Crystal  System  Method  Remark  Lower limit of log10 of the uptake rate on oxidized W over that on SiO2 at 150 °C  Lower limit of log10 of the uptake rate on oxidized W over that on SiO2 at 250 °C  Lower limit of log10 of the uptake rate on oxidized W over that on SiO2 at 350 °C  Upper estimate of the log10 relative uptake rate, surface-oxidized W versus SiO2, at 150 °C  Upper estimate of the log10 relative uptake rate, surface-oxidized W versus SiO2, at 250 °C  Upper estimate of the log10 relative uptake rate, surface-oxidized W versus SiO2, at 350 °C
amorphous WO3 with 4.1 OH per nm² (a model of tungsten's native oxide) versus amorphous SiO2 with 4.1 OH per nm²  initial uptake of bis(ethylbenzene)molybdenum with no inhibitor, precursor at 10 Pa  transition-state theory on r2SCAN+rVV10 (no better than guessing on published processes)  this method missed its lab check on sticking probabilities; first steps on ideal surfaces, not a film's selectivity; one patch of a glass that a learned potential made; the limits are for a further step that takes 1 s or no time; the slab has a lower form; this approach missed its lab check on selectivity; uptake on SiO2 is rough; uptake on oxidised W is rough  5.9  3.4  2.6  7.4  9.7  8.1